Simulation summary

| Formula | Symmetry | Theory | Remark | Result |
|---|---|---|---|---|
| monoclinic MnFeSe4 | P2/m | r²SCAN+rVV10 | metallic, and in good metals electrons carry most of the heat | K/G 1.98; longitudinal wave speed cL 3.34 km s⁻¹; S-wave velocity VS 1.83 km s⁻¹; average sound velocity 2.04 km s⁻¹; Debye characteristic temperature 224 K; minimum lattice thermal conductivity κ_min 0.53 W/mK |
| trigonal MgZnMnF6 | P-31c | r²SCAN+U shifted to the HSE06 gap | - | n∞ 1.47; high-frequency dielectric constant 2.16; real refractive index (589 nm) 1.48; long-wavelength birefringence 0.015; birefringence (λ = 589 nm) 0.016; Abbe number Vd 85 |
| monoclinic Cu3Zn(P2O7)2 | P2_1/c | r²SCAN | - | shortest P–O distance 1.49 Å; shortest Zn–O distance 1.85 Å; shortest Cu–O distance 1.92 Å |
| rhombohedral LaYMg6 | R-3m | r²SCAN | - | plasma energy 3.85 eV; √⟨v_F²⟩ 5.63 ×10⁵ m/s; resistivity–mean free path product (ρλ) 19.3 ×10⁻¹⁶ Ω m²; lowest plasma frequency ωp 3.75 eV; maximum plasma energy ħω_p 4.04 eV; ρλ product along the best axis 17.6 ×10⁻¹⁶ Ω m² |
| tetragonal CaYNiO4 | I4mm | r²SCAN+U | - | hyperbolic spectral bandwidth Δ(ħω) 0.24 eV; avg. Im ε_inter for λ from 800 to 2500 nm 4.1 |
| rhombohedral Ba6P3N | R-3 | r²SCAN+rVV10 shifted to the HSE06 gap | - | ordinary-ray index of refraction at a wavelength of 589 nm 3.06; refractive index n in the crystallographic c direction at λ = 589 nm 2.97 |
| CrSi | P4/nmm | r²SCAN | - | CIELAB lightness 74; CIELAB a* 3; CIELAB b* 6; chroma C* 7 |
| rhombohedral La2Au6Ga3 | R-3c | r²SCAN | - | density of states at the Fermi level with spin-orbit coupling 0.48 per eV per atom |
| orthorhombic Co5Ir | Cmmm | r²SCAN | - | density of states at the Fermi level with spin-orbit coupling 0.76 per eV per atom; E_coh with spin-orbit coupling 4.90 eV atom⁻¹ |
| CeIr3 | R-3m | r²SCAN | - | mean atoms-in-molecules (AIM) charge on Ce 1.59 e; mean atoms-in-molecules (AIM) charge on Ir -0.53 e |
| tetragonal MnNi12Si3 | P4/mmm | r²SCAN | - | elastic shear modulus 111 GPa; elastic modulus (E) 286 GPa; transverse contraction ratio 0.29; density 8.25 g/cc; bulk modulus (K) 223 GPa; universal elastic anisotropy (AU) 0.50 |
| orthorhombic YIn | Cmcm | r²SCAN | - | absorption cross section per unit volume of a small sphere in water from 400 to 700 nm 20 μm²/μm³; absorption cross section per unit volume of a small sphere in water from 700 to 1350 nm 7.6 μm²/μm³ |